Simulation summary

formula	space group	system	method	remark	result	measured
SrPt3Tl2	P6/mmm	-	HSEsol+SOC	without LO-TO splitting	highest Γ-point phonon frequency 187 cm⁻¹	-
HfCoZn	Cmcm	-	HSE12s+SOC	-	density of electronic states g(E) within roughly 0.2 eV on either side of the Fermi level 0.480 states/eV per atom	-
BaCuZnIn	R3m	-	DFT-HSE06	-	volume 26.9 A^3/atom	-
rock salt barium telluride	Fm-3m	-	DFT-PBEsol	-	K0 32 GPa	bulk modulus 29.4 GPa (high-pressure x-ray diffraction)
Hf3VC4	Pmmm	-	DFT-r2SCAN	-	density of electronic states g(E) within roughly 0.2 eV on either side of the Fermi level 0.295 states/eV per atom	-
delta′-dititanium nitride	-	-3% equibiaxial strain in (100), other strain components zero	DFT-r2SCAN	-	lowest zone-center optical phonon frequency (negative if imaginary) 229.1 cm⁻¹	-
SrMgZnGa2	I-4m2	(110) plane strained biaxially by +1.5%	vdW-DF-cx	-	volume 22.3 A^3/atom	-
silicon	Ia-3	(110) plane strained biaxially by +1.5%	DFT-r2SCAN	-	calculated density 2.486 g/cm3; average nearest-neighbor distance 2.323 Å; minimum first-shell distance around Si 2.321 Å; longest Si bond length in the first coordination shell 2.422 Å; (110) out-of-plane strain -0.619 %	Si (Si-III (gamma), cubic, Ia-3): density 2.559 g/cm³ (metastable, after pressure release)
Ga5Al3Sb8	R3m	-	DFT (LDA)	doubtful: it includes the strain energy of another functional's geometry	ΔEf -0.12 eV atom⁻¹	-
CrCo3	Pm-3m	in the unit cell of CrPd3	WC	-	density of electronic states g(E) within roughly 0.4 eV on either side of the Fermi level 1.934 states/eV per atom; degree of spin polarisation around EF -41.20 %; largest atomic spin magnetic moment 3.151 μ_B	-
Cs3RbNa2P2	P3m1	-	DFT-HSE06	doubtful: it relaxed to a cell whose proportions differ from the given one's by over 8%	lowest zone-center optical phonon frequency (negative if imaginary) 16.97 cm⁻¹	-
Zn4SSe2Te	R3m	-	DFT-HSE06	doubtful: it includes the strain energy of another functional's geometry	ΔEf -0.47 eV atom⁻¹	-
SrMg3Cu2	P6/mmm	-	PET-OMat-S (machine-learned potential)	-	lowest zone-center optical phonon frequency (negative if imaginary) 76.44 cm⁻¹	-
MoCuAl	Imma	-	DFT (LDA)	-	density of electronic states g(E) within roughly 0.2 eV on either side of the Fermi level 0.474 states/eV per atom	-
K3In2I5	I4/mmm	-	PET-OMat-S (machine-learned potential)	-	volume 45.2 A^3/atom	-
α-quartz germanium dioxide	-	applied [1-100]–[11-20] shear of +6.75%	rigid-ion Morse (force field)	-	energy difference ΔE with respect to the unstrained lattice 7.158 meV/atom; shear stress σs 2.057 GPa	-
MgGa2S2Te2	C2	-	PET-OMAD-S+D3(BJ) (machine-learned potential)	-	volume 25.1 A^3/atom	-
TaHfMo2P4	Pmm2	-	DFT-PBEsol	-	ΔEf -0.93 eV atom⁻¹	-
GaBP2	P3m1	+2.4% biaxial strain in the (10-10) plane	sX-LDA	-	computed Eg (direct) 1.234 eV	-
seleninyl fluoride	P2_1/m	-	PET-OMat-S+D3(BJ) (machine-learned potential)	without LO-TO splitting	highest Γ-point phonon frequency 982 cm⁻¹	-
AlB2-type zirconium diboride	-	applied [0001]–[1-100] shear of +4.5%	WC	-	computed Eg 0.00 eV	-
Nb3W2Al	P4/mmm	in the unit cell of V3W2Al	HISS	-	computed Eg 0.00 eV	-
Sr2LaYAg2Se6	Cm	-	HISS+SOC	-	computed Eg 1.78 eV	-
ScAgO2	P63/mmc	-	DFT-r2SCAN	-	length of lattice vector a 3.213 Å; unit-cell edge length c 12.41 Å; calculated density 5.532 g/cm3; average nearest-neighbor distance 2.086 Å; minimum first-shell distance around Ag 2.074 Å; longest Ag bond length in the first coordination shell 2.074 Å	-